Calculated properties

Compound & Symmetry & Case & Functional & Remark & Result & experimental value \\
\hline
monoclinic NiBi2 & C2/m & uniaxially strained by +2.4% along [001], zero transverse strain & HISS & - & calculated electronic band gap 0.00 eV & - \\
tetragonal Tl2MnSnTe4 & I-42m & - & HSE & - & magnetic moment 0.00 μB/atom & - \\
monoclinic K2PtSeS & C2/c & - & PET-OMat-S (machine-learned potential) & - & heat of formation -0.93 eV/atom & - \\
monoclinic ScMo5 & C2/m & - & OFR2 & - & cell volume per atom 16.0 Å³ per atom & - \\
Hf2Ta2CN3 & P3m1 & on the lattice of Hf2Zr2CN3 & GGA-PBEsol & - & near-Fermi-level density of states (DOS, window half-width ≈ 0.2 eV) 0.372 states/eV per atom & - \\
trigonal Hf2SnS3Se3 & P3m1 & biaxial ε_∥ = +1.5%, (0001) plane & r²SCAN & - & calculated electronic band gap 0.69 eV & - \\
orthorhombic Ba2GeO4 & Fddd & - & SCAN+rVV10 & - & heat of formation -2.75 eV/atom & - \\
Sc2SeP & P63/mmc & - & r²SCAN & - & heat of formation -1.88 eV/atom & - \\
Au2ZnGeTe4 & I-4 & - & HISS+SOC & - & calculated electronic band gap 0.20 eV & - \\
rhombohedral BeZn4SSe4 & R3m & - & MACE-MPA-0 (machine-learned potential) & - & incompressibility 64 GPa & - \\
orthorhombic In2AlBAs4 & Amm2 & biaxial ε_∥ = +2.25%, (001) plane & r²SCAN & - & cell volume per atom 23.5 Å³ per atom & - \\
AlSb & P63/mmc & +2% biaxial strain in the (0001) plane & DFT-LDA & - & lowest Γ-point phonon frequency excluding acoustic modes (imaginary reported as negative) 107.6 cm⁻¹ & - \\
CdZn3Se3Te & Cm & -3% uniaxial strain along [001] & MACE-MPA-0 (machine-learned potential) & without LO-TO splitting & highest Γ-point phonon frequency 188 cm⁻¹ & - \\
hexagonal NbCu2 & P6/mmm & at 12 GPa & MS0 & - & near-Fermi-level density of states (DOS, window half-width ≈ 0.2 eV) 0.287 states/eV per atom; Fermi velocity averaged over the Fermi surface 5.697 10⁵ m/s & - \\
triclinic MgCdGe2P3As & P1 & - & r²SCAN+D3(BJ)-ATM & - & ε_∞ (isotropic average) 9.995; long-wavelength index of refraction (isotropic average) 3.161 & - \\
Co4N & Pm-3m & +1.5% biaxial strain in the (111) plane & r²SCAN & - & magnetic moment 1.35 μB/atom & - \\
Nb2CSb MAX phase & P6_3/mmc & - & GGA-PBEsol & - & elastic stiffness constant C33 284.2 GPa; elastic stiffness constant C44 116.5 GPa; Poisson's ratio from the Hill-averaged bulk and shear moduli 0.313; speed of sound (longitudinal, polycrystalline) 5.903 km s⁻¹; v_t (polycrystal) 3.082 km s⁻¹; Debye temperature (elastic) 411.6 K & - \\
rhombohedral CaHfO3 & R-3 & - & SOGGA11 & - & cell volume per atom 14.1 Å³ per atom & - \\
orthorhombic Ga6PAs5 & C222 & - & GFN1-xTB (tight binding) & - & incompressibility 58 GPa & - \\
rhombohedral AlCl3 & R-3 & at 6 GPa & DD-RSH-CAM & - & calculated electronic band gap 8.28 eV & - \\
AuAlSe2 & P42/m & - & PET-OMAD-S (machine-learned potential) & - & heat of formation -0.48 eV/atom & - \\
tetragonal Zn2SeTe & I-42d & - & DD-RSH-CAM & - & calculated electronic band gap 2.46 eV & ZnSe0.5Te0.5 (alloy, F-43m): band gap 2.3 eV \\
wurtzite CdSe & P6_3mc & -0.75% uniaxial strain parallel to [11-20] & DD-r²SCANH & - & calculated minimum direct band gap 1.651 eV & unstrained CdSe (wurtzite, P63mc): band gap 1.75 eV (298 K) \\
Ag4S3O3 & P1 & - & HSE & - & electron band mass 0.82 m_0 & - \\
AuSn2 & Pnnm & +4.5% biaxial strain in the (010) plane & rev-vdW-DF2 & - & near-Fermi-level density of states (DOS, window half-width ≈ 0.2 eV) 0.452 states/eV per atom; mean biaxial stress (tension positive) 0.452 GPa & - \\
rhombohedral In2Ga3As4Sb & R3m & biaxial ε_∥ = +1%, (0001) plane & GGA-PBEsol & without LO-TO splitting & highest Γ-point phonon frequency 248 cm⁻¹ & - \\
Na2LiSbSe4 & I-4 & - & GGA-PBEsol & doubtful: it relaxed to a cell whose proportions differ from the given one's by over 8% & hole conductivity effective mass (directional harmonic mean) 0.969 m_0; elastic stiffness constant C11 40.57 GPa; elastic stiffness constant C12 13.73 GPa; elastic stiffness constant C13 18.73 GPa; elastic stiffness constant C33 20.02 GPa & - \\
Al2O3 & P63/mmc & at 8 GPa & HSE & - & calculated electronic band gap 6.50 eV & Al2O3 (phase not stated) at ambient pressure: band gap 8.7 eV \\
MgBe2ZnS4 & P-42m & +1% biaxial strain in the (001) plane & HSE & - & calculated electronic band gap 4.22 eV & - \\
Au4Cd2Sn3BiSb2 & I-42m & - & r²SCAN & - & calculated density 10.02 g/cm^3; mean nearest-neighbour (NN) spacing 2.867 Å; lattice parameter along the a axis 6.706 Å; cell parameter along the c axis 13.43 Å; average distance from the Cd site to its 4 nearest neighbors 2.854 Å & - \\
tetragonal Ca2YCu3 & P4/mmm & - & PET-MAD-S 1.6 (machine-learned potential) & - & cell volume per atom 21.6 Å³ per atom & - \\
trigonal Zr2SnPtS8 & P3m1 & - & r²SCAN+rVV10 & - & electron band mass 0.62 m_0 & - \\